Calculated properties

## Ge3Si4 (Imm2), As substituting for Si (site 6 of 8), 1 in 16
GGA-PBEsol results
substitution energy: 0.5 eV

## Ba₃ZrSn₂O₉ (P3̄m1, No. 164), V_Ba⁰ center (site 2 of 2), supercell of 45 atoms
GGA-PBEsol results
mean outward shift of the defect site's first shell of neighbours: 0.115 Å
largest shift of a host atom: 0.147 Å

## InAlS₃ (R3c, No. 161)
GGA-PBE results
elastic Debye temperature: 372.5 K

## In₂Al₂P₃As (Pm, No. 6), Al_In⁰ center (next to 1 As and 3 P), supercell of 32 atoms
GGA-PBEsol results
mean outward shift of the defect site's first shell of neighbours: -0.135 Å
largest shift of a host atom: 0.141 Å

## Sr₂SeS (P4/mmm, No. 123)
GGA-PBEsol results
density: 4.200 g/cm³
mean distance to the nearest neighbour: 3.047 Å
mean distance from Se to its 6 nearest neighbours: 3.047 Å
mean distance from S to its 6 nearest neighbours: 3.047 Å

## Cs₃AlO₃ (P2₁/c, No. 14), P_O center (site 2 of 3), site fraction 1/12
GGA-PBEsol results
net spin moment of the cell: 1.001 μB
largest spin moment on one atom: 0.304 μB

## BaPbSn2F8, neutral F vacancy (site 3 of 4) in a sheet, 24-atom cell
HSE03 results
remark: doubtful: a hybrid seldom loses a moment, so this one has probably kept a false state from its start
computed widest gap near the Fermi level: 3.350 eV
computed gap between filled and empty levels: 0.000 eV
net spin moment of the cell: 0.000 μB
largest spin moment on one atom: 0.000 μB

## GeSiP2 (Cm), sheet, 3 layers
PBE+D3(BJ) results
mean distance to the nearest neighbour: 2.307 Å
height between the outermost atoms: 16.72 Å
mean spacing of the layers: 5.968 Å